Computed values

cubic Ge₃N₄ (I4̄3d) by PET-MAD-S 1.6+D3(BJ) (machine-learned potential) => energy relative to the P63/m phase 50.77 meV per atom
β-Si₃N₄ (P6₃/m), starting from the P63 structure by PBEsol => energy relative to the P63/m phase -0.02 meV per atom